Task: estimate the r2SCAN+rVV10 result for Cl substituting for Co at the coincidence interface of B20 CoSi(001) with two sheets of graphene (1 solute per 0.77 nm², 4:15 surface-cell coincidence, twist 15°, graphene strain 0.8% and -3%) (remark: not checked against measurements; an idealized interface, with no sites tried inside the graphene; may not be fully relaxed; the host has moments that may be an artifact; the interface was relaxed in a higher electronic state).
Answer: free-surface segregation energy from a substitutional site in bulk CoSi (negative if bound) (solute on the CoSi fracture surface) -7.90 eV